Computed values

rev-vdW-DF2 predicts that Nb substituting for one Co atom at a depth of 3.0 Å in Co/Si-terminated CoSi(100) has a height h of Nb above the top atoms of the bare surface of -2.59 angstrom, an off-center displacement of Nb of 0.47 angstrom, a nearest-neighbor Nb–Si distance of 2.48 angstrom, a nearest-neighbor Nb–Co distance of 2.53 angstrom, a Bader charge of the niobium atom of 0.89 e and a maximum relaxation distance of any host atom of 0.78 angstrom. r2SCAN predicts that an Y-for-Zr substitution in ZrB2 (P6/mmm) has a net Bader charge of yttrium of 1.55 e, an Y magnetic moment of 0 μ_B, a trace of the relaxation volume tensor of 4.5 Å³, a d_min(Y-B) of 2.58 angstrom and a d_min(Y-Zr) of 3.17 angstrom. DLPNO-CCSD(T)/CBS//B3LYP-D4 plus ωB97M-V/SMD solvation gives the aqueous oxidation of the Si-H bond of SiH(NH2)2-H (a cluster model of H-rich nitride or polysilazane) by H2O2 (multistep oxidation in 1 M etchant with 3 extra explicit solvent waters) (remark: this method missed its lab check) a Gibbs free energy change at 25 °C from the separated reactants to transition state 4 (in which 3 H transfers occur) of 43.3 kJ/mol, a Gibbs free energy of the fourth intermediate (adduct) relative to the separated reactants at 25 °C of -33.8 kJ/mol, a Gibbs energy of the fifth transition state relative to the separated reactants (H-O forms, Si-H breaks and O-O breaks, 25 °C) of 13.2 kJ/mol and a Gibbs free energy change from the separated reactants to the product complex at 25 °C of -479.3 kJ/mol. r2SCAN predicts that an O atom (bonded to 4 In at 2.06 to 2.33 Å) in glassy In2O3 (quenched, defect-free, sample ID 6) (remark: such values missed their lab check; a learned potential made the glass) has a C_Q (e²qQ/h) of ¹⁷O of -2.43 MHz and an electric field gradient asymmetry parameter of 0.47. r2SCAN on r2SCAN+rVV10 geometries predicts that a C atom (in C4H12InN2; bonded to 3 H and N; C-N 1.44 Å; one of 2 alike) of the adsorbed product of the step O-H* + In(NMe2)3 → O-In(NMe2)2* + HNMe2 on hydroxylated wurtzite ZnO(0001), with 5.6 bridging OH per nm² (coverage 0.92 per nm²) (remark: the slab has an unscreened polarization field; the product may have lower forms) has a ground-state q_Bader(C) of 0.43 e, a net Bader charge of the core-ionized carbon atom, core-hole charge included of -0.73 e, a Bader electron gain ΔN of the adsorbate in response to core ionization (overestimates the transferred charge) of 0.17 and an initial-state C 1s CLS range over like atoms (max − min) of 0.06 eV. r2SCAN predicts that the Si–Si complex (Si_Hf–Si_Hf) in HfO2 (Pca2_1) (charge -2, C1 symmetry, local vibrational mode: the 2nd highest of 7) (remark: its lab check passed, but had no case like this) has a harmonic wavenumber ν̃ of 923 cm-1, a mode wavenumber in the harmonic approximation when both Si atoms in the defect are ³⁰Si rather than ²⁸Si of 916 cm-1 and a ¹⁸O-labelled mode wavenumber in the harmonic approximation (label replacing one ¹⁶O at 1.64 Å from the Si of the defect) of 910 cm-1. a mean-field microkinetic model on rev-vdW-DF2 (worse than guessing on published processes) predicts that RuAl ALD (thermal, substrate: Al-terminated RuAl(100), pulse 1: Ru(acetylacetonate)3, pulse 2: Al(C2H5)3) (doses: 10 Pa for 2 s then 100 Pa for 10 s, with 5 s purges, acac: acetylacetonate) (remark: this model missed its lab check; the model has no sink for the precursor's carbon, so any that stays limits growth; saturation is unsure, as dense layers rebuild the surface; no growth of RuAl, with solid C favoured; that may be false, as this functional puts deposition too far uphill) has a net growth per cycle (GPC) of Ru at 100 °C of 0.0071 atoms/nm². LAK on r2SCAN geometries gives an O atom (bonded to 3 In and 1 Zn; 2.54 Å from the defect) at interstitial H (charge -1; as H on metal; nearest metals Zn at 2.0 Å, In at 2.0 Å, Zn at 2.0 Å, Zn at 2.3 Å and Zn at 3.1 Å) in a-In-Zn-O (cation ratio In:Zn = 2:1) (remark: such values missed their lab check; a learned potential made the glass; it may ionize in a larger cell; usually not the lowest form at this charge) a C_Q (e²qQ/h) of ¹⁷O of -2.66 MHz.